[DFT (PBEsol)] NH2/H-terminated Si(100)-(2×1) (one of each per dimer, all NH2 on the same side of the dimer row), band of the symmetric Mo-O stretch of O bonded to Mo (one mode per cell) at the reacting site after the step N-H* + MoO2Cl2 → N-MoO2Cl* + HCl, 1.2 nm² per periodic cell (remark: the product may have lower forms): mean length of the stretching bonds = 1.698 Å
[r²SCAN+rVV10] α-cristobalite SiO2(101) with 4.9 single silanols per nm², band of the O-H stretch of OH bonded to Si (2 modes per cell) at the reacting site before the step O-H* + Mo(NtBu)2(NMe2)2 → O-Mo(NtBu)2(NMe2)* + HNMe2, 1.6 nm² cell: mean length of the stretching bonds = 0.964 Å, Cartesian force constant between the bond's two atoms (along the bond) = 48.9 eV/Å²